DFT results

## adsorbate layer of PF3 on NiAl(100) with Al termination, surface cell area 1.0 nm²
harmonic free energies on RPBE//rev-vdW-DF2 results
remark: not checked against measurements; rough, and ignores reactions; a lower bound, as no denser layer was counted
equilibrium coverage (200 °C, under 10 Pa of PF3): 3.0 per nm²

## layer of I adatoms on tetragonal MoSi2(110) with Mo/Si termination, surface cell area 1.25 nm²
harmonic free energies on RPBE//rev-vdW-DF2 results
remark: not checked against measurements; rough, and ignores reactions
equilibrium coverage (200 °C, under 10 Pa of I2): 5.6 per nm²
equilibrium coverage (300 °C, under 10 Pa of I2): 5.6 per nm²
equilibrium coverage (400 °C, under 10 Pa of I2): 5.6 per nm²

## adsorbate layer of NH3 on Mo5Si3(110) with Si termination, surface cell area 1.01 nm²
harmonic free energies on RPBE//rev-vdW-DF2 results
remark: not checked against measurements; rough, and ignores reactions
equilibrium coverage (200 °C, under 10 Pa of NH3): 0.0 per nm²
equilibrium coverage (300 °C, under 10 Pa of NH3): 0.0 per nm²
equilibrium coverage (400 °C, under 10 Pa of NH3): 0.0 per nm²

## CoSi2(110) slab with Co/Si termination and a CO adsorbate layer, surface cell area 1.21 nm²
harmonic free energies on rev-vdW-DF2 results
remark: not checked against measurements; rough, and ignores reactions
equilibrium coverage (200 °C, under 10 Pa of CO): 4.9 per nm²
equilibrium coverage (300 °C, under 10 Pa of CO): 4.9 per nm²
equilibrium coverage (400 °C, under 10 Pa of CO): 4.9 per nm²

## adsorbed layer of F atoms on Pt(111), surface cell area 1.29 nm²
harmonic free energies on r2SCAN+rVV10//rev-vdW-DF2 results
remark: rough, and ignores reactions
equilibrium coverage (200 °C, under 10 Pa of F2): 14.8 per nm²
equilibrium coverage (300 °C, under 10 Pa of F2): 14.8 per nm²
equilibrium coverage (400 °C, under 10 Pa of F2): 14.8 per nm²

## an adlayer of atomic Cl on Hf/N-terminated HfN(100), 1.03 nm² cell
harmonic free energies on optB88-vdW//rev-vdW-DF2 results
remark: not checked against measurements; rough, and ignores reactions
equilibrium coverage (200 °C, under 10 Pa of Cl2): 9.7 per nm²
equilibrium coverage (300 °C, under 10 Pa of Cl2): 9.7 per nm²
equilibrium coverage (400 °C, under 10 Pa of Cl2): 9.7 per nm²

## I adlayer on the Si-terminated NiSi2(111) surface, surface cell area 1.15 nm²
harmonic free energies on RPBE//rev-vdW-DF2 results
remark: not checked against measurements; rough, and ignores reactions
equilibrium coverage (200 °C, under 10 Pa of I2): 4.3 per nm²
equilibrium coverage (300 °C, under 10 Pa of I2): 2.6 per nm²
equilibrium coverage (400 °C, under 10 Pa of I2): 2.6 per nm²

## adsorbed layer of N atoms on Co(0001), surface cell area 0.85 nm²
harmonic free energies on r2SCAN+rVV10//rev-vdW-DF2 results
remark: not checked against measurements; rough, and ignores reactions
equilibrium coverage (200 °C, under 10 Pa of N2): 0.0 per nm²
equilibrium coverage (300 °C, under 10 Pa of N2): 0.0 per nm²
equilibrium coverage (400 °C, under 10 Pa of N2): 0.0 per nm²

## adsorbed layer of Zn atoms on Ru(0001), surface cell area 1.02 nm²
harmonic free energies on RPBE//rev-vdW-DF2 results
remark: not checked against measurements; rough, and ignores reactions; a lower bound, as no denser layer was counted
equilibrium coverage (200 °C, under 10 Pa of Zn): 15.7 per nm²
equilibrium coverage (300 °C, under 10 Pa of Zn): 15.7 per nm²
equilibrium coverage (400 °C, under 10 Pa of Zn): 15.7 per nm²

## atomic iodine overlayer on ZrSi2(021) (Si termination, c < a < b), surface cell area 0.92 nm²
harmonic free energies on optB88-vdW//rev-vdW-DF2 results
remark: not checked against measurements; rough, and ignores reactions; a lower bound, as no denser layer was counted
equilibrium coverage (200 °C, under 10 Pa of I2): 6.6 per nm²
equilibrium coverage (300 °C, under 10 Pa of I2): 6.6 per nm²
equilibrium coverage (400 °C, under 10 Pa of I2): 6.6 per nm²

## NH3 adsorbed on Rh(111), surface cell area 1.01 nm²
harmonic free energies on optB88-vdW//rev-vdW-DF2 results
remark: rough, and ignores reactions
equilibrium coverage (200 °C, under 10 Pa of NH3): 0.0 per nm²
equilibrium coverage (300 °C, under 10 Pa of NH3): 0.0 per nm²
equilibrium coverage (400 °C, under 10 Pa of NH3): 0.0 per nm²

## NH3 adsorbed on Mo(110), surface cell area 1.12 nm²
harmonic free energies on rev-vdW-DF2 results
remark: rough, and ignores reactions
equilibrium coverage (200 °C, under 10 Pa of NH3): 0.0 per nm²
equilibrium coverage (300 °C, under 10 Pa of NH3): 0.0 per nm²
equilibrium coverage (400 °C, under 10 Pa of NH3): 0.0 per nm²